dangling bond on an As atom bonded to two Ga and one As, near the interface of Al₂O₃ deposited on the As-terminated GaAs(001) surface, 1.6 Å into the GaAs from interface 2, the lower As-terminated (001) face of GaAs against Al2O3, total charge 0, reaction: As-H → H in one of that atom's back bonds by r2SCAN (remark: one path at one site in one model; the bonds that change differ from those named; the reactants have a lower arrangement; not checked against measurements) -> energy of the initial state relative to the neutral passivated site alone 0.29 eV